Calculated properties

formula; symmetry; system; method; result
In₃BeCdAg₃Te₈; P4̄; -; a learned potential, harmonic, on a structure that the potential relaxed and DFT didn't; "lowest optical phonon at Γ (negative if imaginary) by a learned potential 26 cm⁻¹; highest phonon at Γ without the LO shift by a learned potential 436 cm⁻¹; lowest phonon among the waves that double the cell (negative if imaginary) by a learned potential 22 cm⁻¹; most imaginary phonon (negative, or 0 if there is none) by a learned potential 0 cm⁻¹; top of the phonon spectrum by a learned potential 442 cm⁻¹; mean phonon frequency by a learned potential 125 cm⁻¹"
LaZn₂NbN₄ (lanthanum zinc niobium nitride); I4̄2m; -; r2SCAN with independent particles and HSE06's gap, at long wavelengths; "long-wave birefringence by independent particles 0.101; long-wave refractive index by independent particles 2.66"
Be2Ge5N8; P21/m; temperature: 300; hybrid DFT (HSE06); "lattice thermal conductivity in its best direction at 300 K by the Boltzmann equation in HSE06 63.64 W/(m K); mean lattice thermal conductivity with one isotope of each element at 300 K by the Boltzmann equation in HSE06 61.03 W/(m K); share of the heat-carrying phonons' scattering that is by four-phonon collisions at 300 K by the Boltzmann equation in HSE06 1.4 %; free path beyond which half of the heat is carried at 300 K by the Boltzmann equation in HSE06 313.7 nm; lattice thermal conductivity along a at 300 K by the Boltzmann equation in HSE06 36.59 W/(m K); lattice thermal conductivity along b at 300 K by the Boltzmann equation in HSE06 61.97 W/(m K)"
MoPd₃Pt₃ intermetallic; P6₃/m; -; DFT (r2SCAN); volume 15.1 Å³/atom
InIr3S6; I41/amd; temperature: 300; Boltzmann equation in r2SCAN+rVV10; "mean lattice thermal conductivity in r2SCAN with dispersion forces at 300 K 18.6 W/(m K); lattice thermal conductivity in its worst direction at 300 K by the Boltzmann equation in r2SCAN 14.90 W/(m K); ratio of the best direction's lattice thermal conductivity to the worst's at 300 K by the Boltzmann equation in r2SCAN 1.37; mean width of the phonons, as a share of their frequency, at 300 K by the Boltzmann equation in r2SCAN 0.40 %; share of the lattice thermal conductivity that is tunnelling between modes at 300 K by the Boltzmann equation in r2SCAN 2.00 %"
CuAu₃O₆ (copper gold oxide); P1; temperature: 300; DFT (r2SCAN); "lattice thermal conductivity in its best direction at 300 K by the Boltzmann equation in r2SCAN 36.64 W/(m K); mean lattice thermal conductivity with one isotope of each element at 300 K by the Boltzmann equation in r2SCAN 27.93 W/(m K); share of the heat-carrying phonons' scattering that is by four-phonon collisions at 300 K by the Boltzmann equation in r2SCAN 4.2 %; free path beyond which half of the heat is carried at 300 K by the Boltzmann equation in r2SCAN 145.5 nm; lattice thermal conductivity along a at 300 K by the Boltzmann equation in r2SCAN 14.91 W/(m K); lattice thermal conductivity along b at 300 K by the Boltzmann equation in r2SCAN 29.86 W/(m K)"
CsI₂Cl₅; P2₁; -; r2SCAN+rVV10; "density 3.44 g/cm³; cohesive energy 2.14 eV/atom"
Pt2TiO6; P42/mnm; temperature: 300; r2SCAN+U; lattice thermal conductivity along c at 300 K by the Boltzmann equation in r2SCAN+U 36.34 W/(m K)
Ca₂YN₂ (calcium yttrium nitride); R3̄m; -; r2SCAN+rVV10; "shear modulus 21 GPa; Young's modulus 57 GPa"
W₃Mg₃Si₄O₁₀S₆F₂; Cm; -; r2SCAN+rVV10; volume 13.9 Å³/atom
La₂PoTe₃; P4̄m2; -; r2SCAN+rVV10; volume 32.6 Å³/atom
Zr₄O₅N₂(011); Fmm2; -; DFT (r2SCAN); surface energy 1.33 J/m2
sulvanite-type NbCu₃Te₄; -; -; hybrid DFT (HSE06); "computed least direct gap 2.08 eV; computed band gap with spin-orbit coupling 1.53 eV; density 6.04 g/cm³; energy above competing phases -90 meV/atom"
NbW7; P4/mmm; -; DFT (r2SCAN); energy of formation -0.04 eV/atom
LiGa₆Si (lithium gallium silicide); Imma; -; r2SCAN+rVV10; energy of formation -0.09 eV/atom
PdGaO₂ (palladium gallium oxide); P6₃/mmc; (112̄0) surface; DFT (r2SCAN); work function 4.65 eV